According to DFT (LDA), the (100) surface of In3Ga2As5 (Imm2) (8.4 Å film) has a calculated bandgap of 0.91 eV.

According to DFT-PBE, the (0001) surface of corundum-type V2O3 (R-3c) (4.8 Å film) has a mean density of states in a window of roughly ±0.2 eV centred on E_F of 0.653 states/eV per atom, a DOS spin polarization near E_F of 97.11 % and a largest local magnetic moment (spin contribution) of 1.901 μB.

At the DFT-PBEsol level, a S dopant on a P site (site 1 of 4) in rhombohedral ordered In0.25Ga0.75P (R3m, no. 160) (25% S) shows a unit-cell edge length a of 4.029 Å, a c-axis lattice parameter of 37.23 Å, a mean dopant–neighbour distance over the 4 closest atoms of 2.388 Å and a relative change in volume per atom of 2.060 %.

At the DFT (LDA) level, monoclinic ordered Sn0.5Ge0.5S0.5Te0.5 (Cm, no. 8) (remark: doubtful: the gap is so narrow that the bands may be crossed or inverted) shows a calculated bandgap of 0.14 eV.

At the DFT-PBEsol level, an ultrathin sheet of ordered MoSe0.25S0.75Te shows an effective mass of electrons of 0.74 mₑ.

According to DFT (r2SCAN), a (100)-oriented tetragonal Cs5Sr2Sb3 surface (I4/mmm, no. 139) (8.8 Å film) (remark: doubtful: it includes the strain energy of another functional's geometry) has a specific surface energy of 0.31 J m⁻².

According to LAK, a (001)-oriented tetragonal LiAlO2 surface (P4_12_12, no. 92) (4.7 Å film) has a calculated bandgap of 4.00 eV.

At the DFT (r2SCAN) level, cubic Mg3Ni20B6 (Fm-3m, no. 225) (remark: doubtful) shows a mean density of states in a window of roughly ±0.4 eV centred on E_F of 0.685 states/eV per atom.

According to DFT (r2SCAN), an ultrathin sheet of rhombohedral MoSeTe (R3m, no. 160) (3 layers) (remark: doubtful) has an electron affinity of 3.44 eV.

According to DFT-PBEsol, a (110)-oriented tetragonal IrCu surface (P4/mmm, no. 123) (11.3 Å film) has a mean density of states in a window of roughly ±0.2 eV centred on E_F of 1.718 states/eV per atom.

At the vdW-DF-C09 level, the (11-20) surface of InBPAs (P3m1) (7.4 Å film) shows an electron affinity of 4.13 eV.

At the SevenNet-l3i5 (machine-learned potential) level, CsKS3 (Cmc21) shows an elastic Debye temperature θ_D of 146.4 K.

According to vdW-DF-cx, monoclinic Ga2Al2GeO8 (C2/m, no. 12) has a calculated largest energy gap near the Fermi level of 2.966 eV and a calculated HOMO-LUMO gap of 2.966 eV.

At the PBE+D3(BJ) level, trigonal Hf3SeS5 (P31m, no. 157) shows a minimum optical phonon frequency ω_min at the Γ point (imaginary modes negative) of 56.71 cm^-1.

According to DFT (r2SCAN), neutral antisite S on the Se sublattice in tetragonal ordered CdS0.5Se0.5 (P-4m2, no. 115) (32-atom cell) has an avg. 1NN radial relaxation around the defect (+ outward, − inward) of -0.085 Å and a maximum host-atom displacement Δr_max of 0.085 Å.

According to DFT-PBE, the (001) surface of CsI (Fm-3m) (11.7 Å film) has an electron affinity of 0.99 eV. Measurements on CsI (Pm-3m) find an electron affinity of 0.1 eV.

At the DFT (LDA) level, Cs3HF2 (Immm) (remark: doubtful) shows an effective mass of electrons of 0.59 mₑ.

According to DFT-PBE, a (110)-oriented tetragonal TiNi2AuZn2 surface (P4mm, no. 99) (8.4 Å film) has a total magnetic moment per atom of 0.02 Bohr magnetons per atom.

At the PET-OMat-S+D3(BJ) (machine-learned potential) level, rhombohedral ordered In0.6Ga0.4As0.6Sb0.4 (R3m, no. 160) (remark: without LO-TO splitting) shows a highest-frequency Γ mode without LO–TO splitting of 247 cm^-1.

At the PBE+D3(BJ) level, a (11-20)-oriented rhombohedral GaAlO3 surface (R3c, no. 161) (9.7 Å film) shows an electron affinity of 4.58 eV.

At the PET-OMat-S (machine-learned potential) level, a neutral Ni vacancy in MnFePtNi (P4mm) (32-atom cell, from the pure elements) shows an E_f of 1.58 eV.

At the HSE06@PBE level, a neutral native O interstitial in andalusite (Al2SiO5) (32-atom cell) shows a calculated largest energy gap near the Fermi level of 5.396 eV and a calculated HOMO-LUMO gap of 5.396 eV. As measured, undoped Al2SiO5 (andalusite, Pnnm) has a band gap of 9.2 eV (300 K, normal-incidence specular reflectance).

At the DFT-PBE level, orthorhombic ordered Sn0.5Si0.25Ge0.25O2 (Immm, no. 71) shows a mean Si–neighbor distance (6 nearest neighbors) of 1.847 Å.

According to RPBE, a Br dopant on a Se site in a sheet of NbSSe (14.3% Br) (remark: doubtful) has a work function Φ of 5.70 eV.